Calculated properties

Crystal, Space group, Case, Functional, Ionization energy [eV], observed
A-type O3Sc2, -, "(0001) slab, 5.5 Å thick film", DFT-PBEsol, 7.11, -
LaO3Y, P-3m1, "(11-20) slab, 7.5 Å thick film", PBE+rVV10L, 4.18, -
Ga3S2Te, -, atomically thin sheet, DFT-PBE, 5.67, -
stishovite (O2Si), -, "(001) slab, 8.1 Å thick film", HSE06@PBE, 8.20, O2Si (amorphous): ionisation energy 9.4 eV
NaPSn, P63mc, "(11-20) slab, 3.8 Å thick film", DFT-r2SCAN, 3.90, -
F6GeK2, P-3m1, "(10-10) slab, 19.5 Å thick film", DFT (LDA), 7.68, -
ordered GaP0.2As0.8, R3m, "(11-20) slab, 6.0 Å thick film", revTPSS, 5.07, -
Cd2SSe2Zn, I-4m2, "(100) slab, 10.5 Å thick film", DFT-r2SCAN, 5.94, -
CuPt-type In0.5Al0.5P, -, "(11-20) slab, 8.1 Å thick film", rVV10, 5.64, -
4H-S2Sn, -, "atomically thin sheet, thickness 1 layer", RPBE+D3, 6.70, "S2Sn (P-3m1): ionisation energy 6.44 eV (single crystal, 300 K, slight surface contamination, possible band bending, XPS)"
CSi5, P3m1, "(11-20) slab, 3.6 Å thick film", DFT-PBE, 5.05, -
high-temperature clinoenstatite (MgO3Si), C2/c, "(001) slab, 9.8 Å thick film", HSE06@PBE, 7.51, -